Simulation summary

Task: estimate the hybrid DFT (HSE06) result for GeSSb2Te3 (R3m) (remark: doubtful: the step to a band edge, which was taken from another method's bands, may not hold here).
Answer: computed direct band gap 0.231 eV